First-principles data

Calculations on the cleavage of the Ge–O bond by HCl in water for the GeF3-OSiH3 cluster model of oxidized SiGe (3 more waters included explicitly, 1 mol dm⁻³ etchant with its components already associated, proceeds associatively) with ωB97M-V/C-PCM//B3LYP-D4 (remark: this method missed its lab check) yield a relative Gibbs energy of transition state 5 (Ge–O scission, 25 °C, separated reactants = 0) of 0.4 kJ mol⁻¹ and a G_rel of the product complex (25 °C, reference: infinitely separated reactants) of -33.3 kJ mol⁻¹.
With LC-ωPBE-D3(BJ)/SMD//B3LYP-D4, we obtain for the breaking of the Si-N bond by H2PO4⁻(aq) in SiN_x modeled as the cluster SiF3-N(SiH3)2 (extra explicit waters: 3, etchant: 1 M, mechanism: associative) (remark: this method missed its lab check; the vibrations don't confirm a saddle) a ΔG(TS5) vs. separated reactants (H transfer, 25 °C) of -20.8 kJ mol⁻¹.
With LC-ωPBE-D3(BJ)/SMD//B3LYP-D4, we obtain for Hf–O bond cleavage in Hf(OH)2F-OHf(OH)3 (a cluster model of HfO2) by H2O2 in aqueous solution with the reagent's O–O bond left intact (plus 3 explicit H2O, etchant conc. 1 M, route beginning with attachment of the incoming group to the metal) (remark: this method missed its lab check; includes the metal's uptake of water; the metal may hold too few waters; forms with a further bridge, which can be much lower, were left out) a relative Gibbs energy of transition state 5 (Hf–O scission, 25 °C, separated reactants = 0) of -58.4 kJ mol⁻¹ and a G_rel of the product complex (25 °C, reference: infinitely separated reactants) of -64.7 kJ mol⁻¹.
With r2SCAN-D4/SMD//B3LYP-D4, we obtain for the silicon nitride wet-etch step in which water, aided by H3PO4, cleaves the Si-N bond of the model cluster Si(NHSiH3)2(OH)-NHSiH3 in aqueous solution (extra explicit waters: 3, etchant: 1 M, mechanism: associative) (remark: this method missed its lab check; the vibrations don't confirm a saddle) a relative Gibbs energy of transition state 5 (Si–O scission, 25 °C, separated reactants = 0) of 44.7 kJ mol⁻¹.
Calculations on H3PO4-assisted hydrolysis of the Si–N bond of Si(OH)-NH at a corner of the Si4(NH)6 cage (silicon nitride cluster model, other corners H-terminated) in aqueous solution (extra explicit waters: 3, etchant: 1 M, mechanism: associative) with LC-ωPBE-D3(BJ)/SMD//B3LYP-D4 (remark: this method missed its lab check; the vibrations don't confirm a saddle) yield a relative Gibbs energy of transition state 5 (Si–O scission, 25 °C, separated reactants = 0) of -8.7 kJ mol⁻¹.
With ωB97M-V/C-PCM//B3LYP-D4, we obtain for Si-N bond breaking in silicon nitride (modeled by the cluster Si(NH2)3-NHSiH3) by H2O with assistance from 1,2-ethanediamine in aqueous solution (extra explicit waters: 3, etchant: 1 M, mechanism: associative) (remark: this method missed its lab check; in ωB97M-V/SMD it lies below a neighboring minimum, so is no barrier from that side) a ΔG(TS5) vs. separated reactants (H transfer, 25 °C) of 60.4 kJ mol⁻¹.